DFT results

[PBE] PtPdRb4Cl8 (space group I4/mmm) (remark: doubtful: it includes the strain energy of another functional's geometry): formation energy referenced to the P4/mmm phases of Rb2PtCl4 and Rb2PdCl4 = -0.363 meV per atom